Simulation summary

r²SCAN gives an O atom (bonded to 3 Ga; to 2 Ga without the defect; 2.74 Å from the defect) at an O vacancy holding one H (charge -1; as H on metal; the missing O was bonded to 1 In and 2 Ga; nearest metals Ga at 1.7 Å, Ga at 1.8 Å, In at 2.5 Å, Ga at 3.4 Å and Zn at 3.4 Å) in a-InGaZnO4 (cooling rate 270 K/ps) (remark: such values missed their lab check; a learned potential made the glass; metals trap two of the electrons, and in HSE06 such forms are almost never as stable as charge +1; includes a lasting rearrangement of the glass) a quadrupole coupling C_Q of ¹⁷O of 5.93 MHz and a field-gradient asymmetry η of 0.20.